| Compound | Space group | Case | Theory | Density of states within about 0.4 eV of the Fermi level [states/eV per atom] |
|---|---|---|---|---|
| Sr2Pd2Ag | P4/mbm | - | HSEsol | 0.384 |
| Ta2NbWC2 | P3m1 | neutral Nb-on-W antisite, 24-atom cell | DFT-PBEsol | 0.341 |